| Compound | Space group | Case | Functional | Density of states within about 0.2 eV of the Fermi level [states/eV per atom] |
|---|---|---|---|---|
| Y<sub>2</sub>Pd<sub>6</sub>B(0001) surface | R-3m | 9.3 Å slab | r2SCAN meta-GGA | 0.408 |